{"compound": "clean RuAl(110)", "system": "surface Ru atom (bonded to 6 Al and 4 Ru, and to N and Sn of the adsorbate; 0.2 Å above the adsorbate-free surface's top heavy atom; one of 2 alike) beside intact adsorbed Sn(NMe2)4, surface coverage 1.00 nm⁻²", "method": "r2SCAN ΔSCF on r2SCAN+rVV10 geometries", "remark": "its lab check passed, but had no case like this; partly dissociated, with a bond stretched by over 18%; at best metastable, as a reacted form is lower", "Ru 3d5/2 binding energy shift relative to the substrate peak [eV]": 0.45, "ΔBE_initial(Ru 3d5/2) vs. substrate peak [eV]": 0.54, "ΔBE_final(Ru 3d5/2) vs. substrate peak [eV]": -0.09}
{"compound": "hydroxylated monoclinic HfO2(-111), with 2.3 terminal OH and 2.3 bridging OH per nm²", "system": "intact adsorbed CoCp(CO)2, coverage 0.76 per nm²", "method": "r2SCAN on r2SCAN+rVV10 geometries", "remark": "a bond of the surface opens", "adsorption-induced vacuum level shift ΔE_vac (relative to the surface without adsorbate) [eV]": -0.46}
{"compound": "amorphous indium gallium zinc oxide with an atomic ratio of In:Ga:Zn = 1:2:1", "system": "O atom (neighbours Zn at 1.91 Å (which has 4 O), Ga at 1.93 Å (4 O), Zn at 2.14 Å (5 O), In at 2.15 Å (6 O); 3.28 Å from the defect) at an O vacancy (charge +1; the missing O was bonded to 1 In, 1 Ga and 1 Zn; nearest metals Ga at 2.0 Å, Zn at 2.0 Å, In at 2.9 Å, Ga at 3.1 Å and Ga at 3.2 Å)", "method": "r2SCAN", "remark": "not checked against measurements; a learned potential made the glass; this form is never the stable one in HSE06", "¹⁷O isotropic hfcc [MHz]": -25.6, "¹⁷O HFC tensor principal value of least magnitude [MHz]": -17.8, "principal value of A(¹⁷O) with the second-largest magnitude [MHz]": -17.8, "¹⁷O hyperfine coupling Azz (largest-magnitude principal value) [MHz]": -41.1}
{"compound": "beta-Ga₂O₃ (C2/m) containing 3.2×10²¹ zirconium atoms per cubic centimeter in place of 8.33% of its gallium atoms", "system": "charge-neutral periodic doping, site bonded to 6 oxygen atoms, cell fixed to the undoped r2SCAN lattice, no spin-orbit interaction", "method": "r2SCAN", "remark": "not checked against measurements", "Fermi-surface spectral weight of the unfolded band [%]": 63, "fraction of the band's weight on zirconium at the Fermi surface [%]": 21, "fraction of the band on the replaced host atom prior to doping, at the Fermi surface [%]": 4.0}
{"compound": "AB-type thermal ALD of Mo on Mo(110) (A = Mo(C₆H₆)(CO)₃, B = 1,3-cyclohexadiene)", "system": "doses: 10 Pa for 2 s then 100 Pa for 10 s, with 5 s purges, chd: 1,3-cyclohexadiene", "method": "a mean-field microkinetic model on r2SCAN+rVV10//rev-vdW-DF2 (worse than guessing on published processes)", "remark": "this model missed its lab check; the model has no sink for the precursor's carbon, so any that stays limits growth; no growth of Mo, with solid MoC favoured; that may be false, as this functional puts deposition too far uphill; the precursor alone deposits more if its residues can form a compound", "net growth per cycle (GPC) of Mo at 300 °C [atoms/nm²]": 0.020}
{"compound": "gaseous BCl3(PH3)", "system": "name: trichloro(phosphine)boron", "method": "CCSD(T)//ωB97X-D3(BJ)", "remark": "not checked against measurements", "vertical ionization potential [eV]": 10.60, "electron affinity (adiabatic) [eV]": 0.57, "E(neutral) − E(anion) at the anion's equilibrium geometry [eV]": 1.93}
{"compound": "the gas-phase reaction Al(CH3CH(CH3)O)(CH3)2 + HOSiH2OSiH2OH → Al(OSiH2OSiH2OH)(CH3CH(CH3)O)(CH3) + CH4", "system": "second reactant: a molecular model of a pair of neighbouring silanols; surface modeled: silica", "method": "r2SCAN-D4//ωB97X-D3(BJ)", "remark": "not checked against measurements; a proton relay through the neighboring OH wasn't searched, and can be far lower", "298 K activation enthalpy for the singlet channel measured from the separated-reactant asymptote [kJ mol⁻¹]": -75.1}
{"compound": "α-MoTe₂", "system": "As at the Mo position", "method": "DD-RSH-CAM", "remark": "a charge may not be stable; this method missed its lab check", "(2−/−) CTL above the VBM [eV]": 0.92, "(2−/−) CTL below the CBM [eV]": 0.22}